Calculated properties

triclinic Be7ZnSi8As4P12 (P1, no. 1)
functional: DFT-HSE06
ΔHf: -0.40 eV atom⁻¹

triclinic CaMg15Ta8N24 (P1, no. 1)
functional: r2SCANh
ΔHf: -1.28 eV atom⁻¹